We ran r²SCAN molecular dynamics on the recoil ejection of AlF from the surface of α-Al2O3(0001), initially bare, with O replaced by 2 F at 7.3 per nm² (AlF (bridging ligands included) given a 8.921 eV kick normal to and out of the surface, 2 Al-O, 3 Al-F and 1 F-Al bonds to the surface, Al lying 1.30 Å below the top atom, 1.37 nm² lateral cell, 0 K, one MD run, desorbing fragment = kicked atoms with retained ligands, minus any that broke loose) (remark: may be off, as the trajectory didn't conserve energy well) and found that its backward pull on the departing fragment at 119.73 fs is -2.28 eV/Å and its backward pull on the departing fragment at 210.29 fs is 0.44 eV/Å.
When the recoil ejection of HfCl from the surface of reconstruction of clean monoclinic HfO2(001) in which 2 Cl were then put in place of O at 2.8 per nm² (single trajectory, 12.06 eV kick to the whole HfCl group along the outward normal (3 Hf-O and 1 Hf-Cl surface bonds, Hf 2.27 Å below the topmost atom), 1.06 nm² cell at 0 K, fragment taken as the kicked atoms with the ligands they carried, less any lost on the way) is calculated with r²SCAN molecular dynamics (remark: may be off, as the trajectory didn't conserve energy well), the backward pull on the departing fragment at 238 fs is -0.06 eV/Å.
When the recoil ejection of Ge from the surface of clean Ge(100)-p(2×2) buckled-dimer surface after addition of 1.6 O atoms per nm² (kick along the outward normal to the Ge atom, which has 3 Ge-Ge and 2 Ge-O bonds to the surface and lies 0.82 Å below the highest atom, 1.28 nm² cell at 0 K, one trajectory after a recoil of 5.984 eV, the departing fragment being the kicked atoms with any ligands that hung on them, less any that have broken away) is calculated with r²SCAN molecular dynamics, the backward pull on the departing fragment at 146.99 fs is 0.76 eV/Å, the backward pull on the departing fragment at 197.99 fs is -0.06 eV/Å and the backward pull on the departing fragment at 257.98 fs is -0.28 eV/Å.
When the recoil ejection of AlH from the surface of initially bare Al(111), then modified (added H: 14.5 per nm²) (kick along the outward normal to the group AlH as a whole, which has 3 Al-H bonds to the surface and whose Al lies 1.58 Å below the highest atom, 0.83 nm² cell at 0 K, one trajectory after a recoil of 4.146 eV, the departing fragment being the kicked atoms with any ligands that hung on them, less any that have broken away) is calculated with r²SCAN molecular dynamics, the backward pull on the departing fragment at 9.99 fs is 2.26 eV/Å, the backward pull on the departing fragment at 22.38 fs is 2.87 eV/Å, the backward pull on the departing fragment at 36.94 fs is -0.57 eV/Å, the backward pull on the departing fragment at 52.04 fs is 0.14 eV/Å, the backward pull on the departing fragment at 69.55 fs is 2.02 eV/Å and the backward pull on the departing fragment at 92.38 fs is -0.06 eV/Å.
We ran r²SCAN molecular dynamics on the recoil ejection of Zn from the surface of rearranged form of amorphous InGaZnO4 with OH, then modified (OH replaced by Cl: 3.4 per nm²) (kick along the outward normal to the Zn atom, which has 3 Zn-O and 1 Zn-Cl bonds to the surface and lies 1.79 Å below the highest atom, 1.16 nm² cell at 0 K, one trajectory after a recoil of 14.59 eV, the departing fragment being the kicked atoms with any ligands that hung on them, less any that have broken away) (remark: a learned potential made the glass) and found that its backward pull on the departing fragment at 8.22 fs is 2.70 eV/Å, its backward pull on the departing fragment at 16.91 fs is 3.04 eV/Å, its backward pull on the departing fragment at 24.41 fs is 2.37 eV/Å, its backward pull on the departing fragment at 33.41 fs is 2.67 eV/Å, its backward pull on the departing fragment at 43.91 fs is 3.41 eV/Å and its backward pull on the departing fragment at 54.41 fs is 3.47 eV/Å.